## monoclinic GaAl7P2As6 [Pm]
r²SCAN results
remark: doubtful
effective mass of electrons: 0.33 mₑ

## tetragonal LiCdPS4 [I-4]
TASK results
effective mass of electrons: 1.62 mₑ

## Ge2H12B2N2 [P21/c], at 1 GPa
LAK results
effective mass of electrons: 0.63 mₑ

## orthorhombic C2H10N2O5 [P21212], (100) in-plane biaxial strain of +2.4%
r2SCAN+D3(BJ) results
effective mass of electrons: 1.80 mₑ

## monoclinic Pb2H4O2SSe [Pc]
r²SCAN results
effective mass of electrons: 0.66 mₑ

## monoclinic Cu2MgSiSSe3 [Cm]
r²SCAN results
effective mass of electrons: 0.19 mₑ

## cubic BaMgBiTaO6 [F-43m]
PBEsol results
effective mass of electrons: 0.28 mₑ

## cubic krypton [Im-3m], pressurized to 2 GPa
HSE06+D3 results
effective mass of electrons: 0.41 mₑ
measured: Kr (solid, Fm-3m) at ambient pressure: electron mass = 0.5 m_e (from Wannier series of methyl iodide impurity, impurity absorption spectra)

## rhombohedral ScAgSe2 [R-3m]
rVV10 results
effective mass of electrons: 1.10 mₑ

## trigonal zinc sulfide [P3m1], -2.4% (11-20) biaxial strain, out-of-plane dimension fixed
PBEsol results
effective mass of electrons: 0.18 mₑ
measured: unstrained ZnS (phase not stated): electron mass = 0.28 m_e (at Γ)

## pentaerythritol (C5H12O4)
r2SCAN+D3(BJ) results
effective mass of electrons: 0.82 mₑ

## SrPbW2O8 [I-4], on the lattice of BaSrW2O8
r²SCAN results
effective mass of electrons: 1.35 mₑ